DFT results

| Compound | Space group | Theory | Result |
|---|---|---|---|
| MgZnTi2O6 | #146 | DFT-r2SCAN | electron density-of-states effective mass 14 mₑ; 300 K effective density of conduction-band states NC 1.3e+21 cm^-3; ΔE to next CB 0.07 eV; valence-band hole effective mass 2.9 mₑ; valence band DOS mass 6.7 mₑ; effective density of states in the valence band at 300 K 4.3e+20 cm^-3 |
| CdBeO2 | I-42d | DFT-r2SCAN | electron density-of-states effective mass 0.34 mₑ; 300 K effective density of conduction-band states NC 4.9e+18 cm^-3; ΔE to next CB 4.19 eV; valence-band hole effective mass 2.7 mₑ; valence band DOS mass 7.3 mₑ; effective density of states in the valence band at 300 K 5e+20 cm^-3 |
| MnSnF4 | C2/c | r2SCAN+U | electron density-of-states effective mass 0.53 mₑ; 300 K effective density of conduction-band states NC 9.6e+18 cm^-3; CB1–CB2 separation within the CBM spin channel 1.35 eV; valence-band hole effective mass 6.3 mₑ; valence band DOS mass 6.7 mₑ; effective density of states in the valence band at 300 K 4.4e+20 cm^-3 |
| C9H21Bi | Pc | r2SCAN+rVV10 | electron density-of-states effective mass 3.0 mₑ; 300 K effective density of conduction-band states NC 1.3e+20 cm^-3; ΔE to next CB 0.12 eV; valence-band hole effective mass 3.0 mₑ; valence band DOS mass 6.8 mₑ; effective density of states in the valence band at 300 K 4.5e+20 cm^-3 |
| hexagonal ErMnO3 | #185 | r2SCAN+U | electron density-of-states effective mass 1.1 mₑ; 300 K effective density of conduction-band states NC 2.7e+19 cm^-3; CB1–CB2 separation within the CBM spin channel 0.00 eV; ΔE from CBM to opposite-spin CBM 0.61 eV; valence-band hole effective mass 6.0 mₑ; valence band DOS mass 5.5 mₑ |
| MgCdS2 | #12 | DFT-r2SCAN | electron density-of-states effective mass 0.40 mₑ; 300 K effective density of conduction-band states NC 6.3e+18 cm^-3; ΔE to next CB 0.07 eV; valence-band hole effective mass 1.2 mₑ; valence band DOS mass 4.4 mₑ; effective density of states in the valence band at 300 K 2.4e+20 cm^-3 |
| SrBiCuOSe2 | P21/m | DFT-r2SCAN | electron density-of-states effective mass 1.7 mₑ; 300 K effective density of conduction-band states NC 5.8e+19 cm^-3; ΔE to next CB 0.16 eV; valence-band hole effective mass 1.8 mₑ; valence band DOS mass 3.3 mₑ; effective density of states in the valence band at 300 K 1.5e+20 cm^-3 |
| Pb7Cl2F12 | #174 | DFT-r2SCAN | electron density-of-states effective mass 3.6 mₑ; 300 K effective density of conduction-band states NC 1.7e+20 cm^-3; ΔE to next CB 0.07 eV; valence-band hole effective mass 5.3 mₑ; valence band DOS mass 5.2 mₑ; effective density of states in the valence band at 300 K 3e+20 cm^-3 |
| PdSnF6 | #148 | DFT-r2SCAN | electron density-of-states effective mass 13 mₑ; 300 K effective density of conduction-band states NC 1.2e+21 cm^-3; CB1–CB2 separation within the CBM spin channel 0.08 eV; valence-band hole effective mass 22 mₑ; valence band DOS mass 21 mₑ; effective density of states in the valence band at 300 K 2.5e+21 cm^-3 |
| ZnScInTe3 | #62 | r2SCAN+rVV10 | electron density-of-states effective mass 1.6 mₑ; 300 K effective density of conduction-band states NC 5e+19 cm^-3; ΔE to next CB 0.00 eV; valence-band hole effective mass 0.49 mₑ; valence band DOS mass 1.1 mₑ; effective density of states in the valence band at 300 K 2.8e+19 cm^-3 |
| AsCl5 | Pmmn | r2SCAN+rVV10 | electron density-of-states effective mass 1.0 mₑ; 300 K effective density of conduction-band states NC 2.7e+19 cm^-3; ΔE to next CB 0.15 eV; valence-band hole effective mass 4.2 mₑ; valence band DOS mass 6.7 mₑ; effective density of states in the valence band at 300 K 4.3e+20 cm^-3 |
| Mn7Si3O14 | #4 | r2SCAN+U | electron density-of-states effective mass 14 mₑ; 300 K effective density of conduction-band states NC 1.3e+21 cm^-3; CB1–CB2 separation within the CBM spin channel 0.00 eV; valence-band hole effective mass 46 mₑ; valence band DOS mass 12 mₑ; effective density of states in the valence band at 300 K 1.1e+21 cm^-3 |
| Ca3Cu2Zn2As4 | P-3m1 | DFT-r2SCAN | electron density-of-states effective mass 0.53 mₑ; 300 K effective density of conduction-band states NC 9.6e+18 cm^-3; ΔE to next CB 0.15 eV; valence-band hole effective mass 0.24 mₑ; valence band DOS mass 0.55 mₑ; effective density of states in the valence band at 300 K 1e+19 cm^-3 |
| FrPt(SO4)2 | #2 | DFT-r2SCAN | electron density-of-states effective mass 10 mₑ; 300 K effective density of conduction-band states NC 8e+20 cm^-3; CB1–CB2 separation within the CBM spin channel 2.86 eV; valence-band hole effective mass 5.7 mₑ; valence band DOS mass 6.9 mₑ; effective density of states in the valence band at 300 K 4.6e+20 cm^-3 |
| Zn2V4O9 | #2 | r2SCAN+U | electron density-of-states effective mass 4.9 mₑ; 300 K effective density of conduction-band states NC 2.7e+20 cm^-3; CB1–CB2 separation within the CBM spin channel 0.01 eV; ΔE from CBM to opposite-spin CBM 1.22 eV; valence-band hole effective mass 2.4 mₑ; valence band DOS mass 2.5 mₑ |
| BaFeSi4O10 | P4/nmm | r2SCAN+U | electron density-of-states effective mass 0.33 mₑ; 300 K effective density of conduction-band states NC 4.8e+18 cm^-3; CB1–CB2 separation within the CBM spin channel 1.53 eV; ΔE from CBM to opposite-spin CBM 0.25 eV; valence-band hole effective mass 45 mₑ; valence band DOS mass 11 mₑ |
| K2ErBiSe4 | #10 | r2SCAN+rVV10 | electron density-of-states effective mass 0.52 mₑ; 300 K effective density of conduction-band states NC 9.4e+18 cm^-3; ΔE to next CB 0.56 eV; valence-band hole effective mass 1.1 mₑ; valence band DOS mass 2.1 mₑ; effective density of states in the valence band at 300 K 7.4e+19 cm^-3 |
| K3NaRe2O9 | P63/mmc | DFT-r2SCAN | electron density-of-states effective mass 5.3 mₑ; 300 K effective density of conduction-band states NC 3.1e+20 cm^-3; ΔE to next CB 0.00 eV; valence-band hole effective mass 5.4 mₑ; valence band DOS mass 5.8 mₑ; effective density of states in the valence band at 300 K 3.5e+20 cm^-3 |
| C2H8I3NSn | Pna21 | r2SCAN+rVV10 | electron density-of-states effective mass 4.1 mₑ; 300 K effective density of conduction-band states NC 2.1e+20 cm^-3; ΔE to next CB 0.00 eV; valence-band hole effective mass 1.5 mₑ; valence band DOS mass 2.0 mₑ; effective density of states in the valence band at 300 K 7.1e+19 cm^-3 |
| Ca2TiSn2O8 | C2/m | DFT-r2SCAN | electron density-of-states effective mass 0.80 mₑ; 300 K effective density of conduction-band states NC 1.8e+19 cm^-3; ΔE to next CB 0.70 eV; valence-band hole effective mass 3.1 mₑ; valence band DOS mass 6.0 mₑ; effective density of states in the valence band at 300 K 3.7e+20 cm^-3 |
| C9H13F6N2O2PRu | #1 | r2SCAN+rVV10 | electron density-of-states effective mass 14 mₑ; 300 K effective density of conduction-band states NC 1.4e+21 cm^-3; ΔE to next CB 0.17 eV; valence-band hole effective mass 32 mₑ; valence band DOS mass 15 mₑ; effective density of states in the valence band at 300 K 1.5e+21 cm^-3 |
| TlHfSe2F | #11 | r2SCAN+rVV10 | electron density-of-states effective mass 2.5 mₑ; 300 K effective density of conduction-band states NC 1e+20 cm^-3; ΔE to next CB 0.33 eV; valence-band hole effective mass 1.1 mₑ; valence band DOS mass 2.7 mₑ; effective density of states in the valence band at 300 K 1.1e+20 cm^-3 |
| CsCmS4 | #125 | r2SCAN+rVV10 | electron density-of-states effective mass 2.7 mₑ; 300 K effective density of conduction-band states NC 1.1e+20 cm^-3; CB1–CB2 separation within the CBM spin channel 0.20 eV; valence-band hole effective mass 0.66 mₑ; valence band DOS mass 1.5 mₑ; effective density of states in the valence band at 300 K 4.6e+19 cm^-3 |
| Na2Ba4W2O11 | Amm2 | DFT-r2SCAN | electron density-of-states effective mass 2.5 mₑ; 300 K effective density of conduction-band states NC 1e+20 cm^-3; ΔE to next CB 0.04 eV; valence-band hole effective mass 6.4 mₑ; valence band DOS mass 8.2 mₑ; effective density of states in the valence band at 300 K 5.8e+20 cm^-3 |
| LaCmO2Cl2 | #99 | DFT-r2SCAN | electron density-of-states effective mass 1.1 mₑ; 300 K effective density of conduction-band states NC 2.7e+19 cm^-3; CB1–CB2 separation within the CBM spin channel 0.09 eV; valence-band hole effective mass 5.9 mₑ; valence band DOS mass 11 mₑ; effective density of states in the valence band at 300 K 9.3e+20 cm^-3 |
| AcPdBr | #164 | r2SCAN+rVV10 | electron density-of-states effective mass 7.9 mₑ; 300 K effective density of conduction-band states NC 5.5e+20 cm^-3; ΔE to next CB 0.22 eV; valence-band hole effective mass 0.85 mₑ; valence band DOS mass 6.8 mₑ; effective density of states in the valence band at 300 K 4.5e+20 cm^-3 |
| Cu10Zn2Sb4S13 | #121 | DFT-r2SCAN | electron density-of-states effective mass 1.1 mₑ; 300 K effective density of conduction-band states NC 2.8e+19 cm^-3; ΔE to next CB 0.68 eV; valence-band hole effective mass 2.1 mₑ; valence band DOS mass 4.4 mₑ; effective density of states in the valence band at 300 K 2.3e+20 cm^-3 |
| K2CuCl2F2 | #64 | DFT-r2SCAN | electron density-of-states effective mass 8.7 mₑ; 300 K effective density of conduction-band states NC 6.4e+20 cm^-3; CB1–CB2 separation within the CBM spin channel 0.00 eV; ΔE from CBM to opposite-spin CBM 3.46 eV; valence-band hole effective mass 5.0 mₑ; valence band DOS mass 12 mₑ |
| Na2PtH6 | #225 | DFT-r2SCAN | electron density-of-states effective mass 0.89 mₑ; 300 K effective density of conduction-band states NC 2.1e+19 cm^-3; ΔE to next CB 3.68 eV; valence-band hole effective mass 1.2 mₑ; valence band DOS mass 9.1 mₑ; effective density of states in the valence band at 300 K 6.9e+20 cm^-3 |
| Cs6H3ClF2 | C2/m | r2SCAN+rVV10 | electron density-of-states effective mass 0.66 mₑ; 300 K effective density of conduction-band states NC 1.3e+19 cm^-3; ΔE to next CB 0.10 eV; valence-band hole effective mass 16 mₑ; valence band DOS mass 14 mₑ; effective density of states in the valence band at 300 K 1.3e+21 cm^-3 |
| BaNpTiO6 | #163 | DFT-r2SCAN | electron density-of-states effective mass 14 mₑ; 300 K effective density of conduction-band states NC 1.3e+21 cm^-3; CB1–CB2 separation within the CBM spin channel 0.00 eV; ΔE from CBM to opposite-spin CBM 0.15 eV; valence band DOS mass 13 mₑ; effective density of states in the valence band at 300 K 1.2e+21 cm^-3 |
| CsCd2VCl8 | #2 | r2SCAN+U+rVV10 | electron density-of-states effective mass 6.2 mₑ; 300 K effective density of conduction-band states NC 3.9e+20 cm^-3; CB1–CB2 separation within the CBM spin channel 1.19 eV; valence-band hole effective mass 18 mₑ; valence band DOS mass 11 mₑ; effective density of states in the valence band at 300 K 9.2e+20 cm^-3 |